Compound	Symmetry	System	Method	Remark	Result
Mg2Cd2S3Te	Cmmm	-	HSE06	-	density of states within about 0.4 eV of the Fermi energy 0.049 states/eV per atom
Ge2SbTe4	C2/m	(110) surface, 3.9 Å film	LDA	doubtful: it includes the strain energy of another functional's geometry	surface formation energy 0.4 J m⁻²
TaTi2SnSe8	P3m1	-	r2SCAN+D3(BJ)	-	cell parameter a 3.605 Å; c-axis lattice parameter 24.56 Å
La2Ir2Au	P2/m	-	r2SCAN+SOC	-	density of states within about 0.4 eV of the Fermi energy 0.578 states/eV per atom